Computed values

Formula & Space group & Functional & Remark & Result & experimental value \\
\hline
Sr8Ti5Re3O24 & P4/m & r2SCAN+U & - & largest atomic moment 1.20 μB; magnetisation 0.00 T; lead of parallel spins over the best other order -127 meV per magnetic atom & - \\
Cr$_2$GaNaO$_4$ & R3m, No. 160 & r2SCAN+U & the magnetic order is undecided & largest atomic moment 2.53 μB; magnetisation 0.00 T; size of the spin polarisation at Fermi level 41 %; lead of parallel spins over the best other order -24 meV per magnetic atom & - \\
Mn$_2$Li$_2$GeO$_5$ & Imm2, No. 44 & r2SCAN & - & largest atomic moment 3.75 μB; magnetisation 0.00 T; lead of parallel spins over the best other order -240 meV per magnetic atom & - \\
TaCrO$_4$ & Pmmm, No. 47 & r2SCAN & the magnetic order is undecided & largest atomic moment 2.42 μB; magnetisation 0.52 T; size of the spin polarisation at Fermi level 77 %; lead of parallel spins over the best other order 1 meV per magnetic atom & - \\
Mn$_{13}$O$_{24}$P$_2$ & I-4c2, No. 120 & r2SCAN+U & - & largest atomic moment 4.26 μB; magnetisation 1.48 T; lead of parallel spins over the best other order 11 meV per magnetic atom & - \\
AuCrO2 & R-3m & r2SCAN+U+rVV10 & - & largest atomic moment 2.46 μB; magnetisation 0.00 T; lead of parallel spins over the best other order -4.6 meV per magnetic atom & - \\
Fe2ZrO5 & Cmcm & r2SCAN+U & - & largest atomic moment 3.91 μB; magnetisation 0.00 T; lead of parallel spins over the best other order -97.6 meV per magnetic atom & - \\
V$_2$O$_3$ & P-1, No. 2 & r2SCAN+U & - & largest atomic moment 1.44 μB; magnetisation 0.00 T; lead of parallel spins over the best other order -12.1 meV per magnetic atom & V2O3 (monoclinic, C2/c): ordered moment 1.2 μB (for V, antiferromagnetic phase) \\
CoMn$_3$Ce$_2$B$_{12}$ & Pmm2, No. 25 & r2SCAN & - & largest atomic moment 1.85 μB; magnetisation 0.00 T; size of the spin polarisation at Fermi level 0.00 %; lead of parallel spins over the best other order -84 meV per magnetic atom & - \\
Ti2WMo2Mn6In & Immm & r2SCAN & - & largest atomic moment 3.10 μB; magnetisation 0.73 T; size of the spin polarisation at Fermi level 9 % & - \\
Co$_2$O$_3$ & C2/m, No. 12 & r2SCAN+U & - & largest atomic moment 2.75 μB; magnetisation 0.00 T; lead of parallel spins over the best other order -148 meV per magnetic atom & - \\
IrMgSr$_2$O$_6$ & I4/m, No. 87 & HSE06 & - & largest atomic moment 1.22 μB; magnetisation 0.00 T; lead of parallel spins over the best other order -48 meV per magnetic atom & - \\
RuTi$_2$O & P4/nmm, No. 129 & r2SCAN & - & largest atomic moment 0.38 μB; magnetisation 0.00 T; size of the spin polarisation at Fermi level 0.00 % & - \\
Ni16O15(OH)2 & P-3m1 & r2SCAN+U+rVV10 & - & largest atomic moment 1.67 μB; magnetisation 0.00 T; lead of parallel spins over the best other order -105 meV per magnetic atom & - \\
BaTi2PdAs4 & P-1 & r2SCAN & the magnetic order is undecided & largest atomic moment 0.25 μB; magnetisation 0.00 T; size of the spin polarisation at Fermi level 0.00 %; lead of parallel spins over the best other order -2 meV per magnetic atom & - \\
WNi$_2$O$_6$ & P-1, No. 2 & r2SCAN+U & the magnetic order is undecided & largest atomic moment 1.70 μB; magnetisation 0.12 T; size of the spin polarisation at Fermi level 100 %; lead of parallel spins over the best other order 0.0 meV per magnetic atom & - \\
Sc$_2$LaGe$_3$ & Cmcm, No. 63 & r2SCAN & the magnetic order is undecided & largest atomic moment 0.18 μB; magnetisation 0.04 T; size of the spin polarisation at Fermi level 9 %; lead of parallel spins over the best other order 0.0 meV per magnetic atom & - \\
RuAg$_3$Cl$_6$ & P2/m, No. 10 & r2SCAN+rVV10 & the magnetic order is undecided & largest atomic moment 0.69 μB; magnetisation 0.05 T; size of the spin polarisation at Fermi level 51 %; lead of parallel spins over the best other order 0.0 meV per magnetic atom & - \\
CoMnFeCrN4 & I-4 & r2SCAN & - & largest atomic moment 3.22 μB; magnetisation 0.27 T; size of the spin polarisation at Fermi level 69 % & - \\
CrTeI & I4$_1$md, No. 109 & r2SCAN+rVV10 & - & largest atomic moment 3.21 μB; magnetisation 0.40 T; lead of parallel spins over the best other order 17 meV per magnetic atom & - \\
Fe$_3$NS$_2$ & Cmc2$_1$, No. 36 & r2SCAN & - & largest atomic moment 3.11 μB; magnetisation 0.00 T; lead of parallel spins over the best other order -392 meV per magnetic atom & - \\
Fe4NiRh & P4/mmm & r2SCAN & - & largest atomic moment 3.10 μB; magnetisation 2.16 T; size of the spin polarisation at Fermi level 71 %; lead of parallel spins over the best other order 87 meV per magnetic atom & - \\
CoY$_4$Si$_2$ & Pm, No. 6 & r2SCAN & - & largest atomic moment 1.61 μB; magnetisation 0.09 T; size of the spin polarisation at Fermi level 45 % & - \\
Fe$_{17}$Rb$_{13}$O$_{32}$ & R3, No. 146 & r2SCAN+U & - & largest atomic moment 3.65 μB; magnetisation 0.03 T; size of the spin polarisation at Fermi level 87 %; lead of parallel spins over the best other order -298 meV per magnetic atom & - \\